Simulation summary

crystal; symmetry; system; method; remark; result
cyclo[CH2CH2CH2CH2CH2](ads) on Ir(211); -; -; optB88-vdW//rev-vdW-DF2; the same calculation in rev-vdW-DF2 missed its lab check; "ΔE_ads (negative for stable adsorption) -0.81 eV; ΔE_f [CH4(g)/H2(g) reference] 2.67 eV"
otherwise H-covered 4H-SiC(000-1); -; "reaction C2H4(g) → C2H4* (addition to dangling bonds; one C atom bonds to the bare site) at a bare C atom, a neighbouring C bears H, 0.98 nm² cell"; r2SCAN+rVV10; this method missed its lab check on barriers; "ΔE‡ (from the adsorbed state) 0.10 eV; E_TS − E(separated reactants) -0.10 eV; reverse barrier height E_b,rev 0.80 eV; overall energy barrier (largest rise from any state to a later one) 0.10 eV"
TiN(111), with a full layer of O in the places of the next N, and H on one O in three; -; "surface O atom (bonded to 3 Ti; level with the adsorbate-free surface's top heavy atom) beside reacted N2O (split into N2 (with no bond to the surface) and O (on Ti)), coverage 1.08 per nm²"; RPBE ΔSCF on r2SCAN+rVV10 geometries; "its lab check passed, but had no case like this; an idealized termination; other products may be lower"; O 1s BE (vs. E_F, one-point calibration to experiment) 530.22 eV
amorphous Al2O3 with 7.2 OH/nm²; -; "reaction [C5H7O2]* + Hf(NMe2)4 → NMe2* + [C5H7O2]Hf(NMe2)3* (Hf(NMe2)4 = tetrakis(dimethylamido)hafnium) at a full inhibitor layer of acetylacetone (enol) (bound by Hacac + OH* → C5H7O2* + H2O; 3.6 per nm²), 1.11 nm² cell"; optB88-vdW//r2SCAN+rVV10; "not checked against measurements; a higher saddle may lie on the way; from a constrained structure, not a true saddle; one patch of a glass that a learned potential made; the slab has a lower form"; "energy of the transition state with respect to the separated reactants 0.55 eV; barrier height measured from the adsorbed state 1.48 eV"
Si-doped monoclinic ZrO2 (P21/c) with 6.25% of cation sites substituted; -; clamped to the polar phase's (111) plane at -1% biaxial strain, in its own lowest orientation, one quasi-random Zr30Si2O64 cell; DFT (PBEsol); "not checked against measurements; the monoclinic phase is strongly distorted"; one third of the trace of the optical dielectric tensor 5.21
amorphous Ta2O5 with 4.7 OH/nm²; -; "reaction [C5H7O2]* + Ru(EtCp)2 → EtCp* + [C5H7O2]Ru(EtCp)* (Ru(EtCp)2 = bis(ethylcyclopentadienyl)ruthenium) at a full inhibitor layer of acetylacetone (enol) (bound by Hacac + OH* → C5H7O2* + H2O; 3.1 per nm²), 1.27 nm² cell"; rev-vdW-DF2//r2SCAN+rVV10; "not checked against measurements; a higher saddle may lie on the way; from a constrained structure, not a true saddle; one patch of a glass that a learned potential made; the constraint may raise the top; the slab has a lower form"; energy of the transition state with respect to the separated reactants 3.60 eV
the product complex of the gas-phase abstraction TaH3Cp2 + OH → TaH2Cp2 + H2O; -; doublet; PBE0-D3(BJ)//ωB97X-D3(BJ); "not checked against measurements; strong spin-orbit coupling is left out"; enthalpy minus the summed enthalpies of the isolated reactants, all at 298 K -248.3 kJ mol⁻¹
gas-phase reaction InMe2(OtBu) → InMe(OtBu) + Me; -; -; a collision-limit estimate on r2SCAN-D4//PBE0-D3(BJ); not checked against measurements; "log10(k∞,max/s⁻¹) at 200 °C -7.0; log10(k∞,max/s⁻¹) at 300 °C -2.6; log10(k∞,max/s⁻¹) at 400 °C 0.4"
*BHCl → *BH + *Cl over Rh(111); -; -; optB88-vdW//rev-vdW-DF2; the same calculation in rev-vdW-DF2 missed its lab check; forward activation barrier from the adsorbed reactant 0.13 eV
Ge(SiH3)2⁻ + SiH3 channel of dissociative attachment to Ge(SiH3)3 in the gas phase; -; -; PBE0-D3(BJ)//ωB97X-D3(BJ); not checked against measurements; 0 K thermochemical threshold energy 0.37 eV
O vacancy near where SiO2 meets the (11-20) face of 4H-SiC; -; 3.0 Å into the amorphous SiO2 from interface 2, at a site bonded to 2 Si; TASK; "one site in one model; shallow levels aren't counted"; stable charge state across the 4H-SiC band gap 0.00 e
AlMe3 adsorbed on bare amorphous InGaZnO4; -; coverage 0.86 per nm², intact; RPBE-D3//r2SCAN+rVV10; "not checked against measurements; one small patch, and a learned potential made the glass; at best metastable, as a reacted form is lower in r2SCAN+rVV10"; E_ads (vs. ½ Al2Me6) -1.51 eV
gas-phase EI fragmentation pathway RuF(CO)4 + e⁻ → Ru(CO)4 + F⁺ + 2e⁻; -; -; B2GP-PLYP-D3(BJ)//ωB97X-D3(BJ); not checked against measurements; 0 K thermochemical threshold energy 20.57 eV
MgAl2O4 spinel; Fd-3m; Mo on Al's site, in the growth that favours it most, with chemical potentials relative to the elements of 0 eV for Mo and -3.48 eV for Al; r2SCAN with HSE06 band edges; "an unsure finite-size correction; not checked against measurements"; energy of formation for net charge +3 with the electron chemical potential at the VBM -5.57 eV
gaseous Hf(tBu)Cl3; -; -; PBE0-D3(BJ); -; "Hf-C bond distance, center to ligand 2.174 Å; Hf-Cl bond distance, center to ligand 2.320 Å; IAO partial charge of the central Hf atom 1.27 e; Bader charge of the central Hf atom 2.34 e"
Zn0.67Mg0.33O in the wurtzite structure with 6.25% of its O atoms removed without charge compensation; -; stress-free, one quasi-random Zn32Mg16O45 cell; DFT (PBEsol); not checked against measurements; "cell parameter a 3.215 Å; cell parameter c 5.109 Å"